DFT results

r²SCAN on HSE06 geometries run on hexagonal gallium nitride, interstitial Ti, charge +1, spin 3/2, about C3v symmetry, nucleus: Ga with 4 N at 1.84 to 2.05 Å and 1 Ti at 2.34 Å, 2.34 Å from the atom with the most spin, mean of 3 alike (remark: the ground state is unsure) finished: quadrupole coupling eQVzz/h of ⁶⁹Ga = -56.8 MHz, net spin on the atom (in its Voronoi cell) = 0.058 electrons
PBEsol on HSE06 geometries run on InGaZnO4 (space group P2/m), Al on Ga's site next to interstitial F, Ga and Zn ordered in rows, charge 0, spin 1/2, about C1 symmetry, nucleus: Ga with 4 O at 1.83 to 1.87 Å, 1.83 Å from the atom with the most spin finished: quadrupole coupling eQVzz/h of ⁶⁹Ga = -14.6 MHz, net spin on the atom (in its Voronoi cell) = -0.005 electrons
r²SCAN on HSE06 geometries run on monoclinic gallium oxide, pair made of a F atom occupying an O lattice site and a N atom occupying an O lattice site, charge +1, spin 1/2, on the O site with 3 Ga at a mean 1.91 Å and the O site with 3 Ga at a mean 1.87 Å, about C1 symmetry, nucleus: Ga with 3 O at 1.83 to 1.86 Å and 1 N at 1.89 Å, 1.89 Å from the atom with the most spin finished: quadrupole coupling eQVzz/h of ⁶⁹Ga = 14.5 MHz, net spin on the atom (in its Voronoi cell) = -0.003 electrons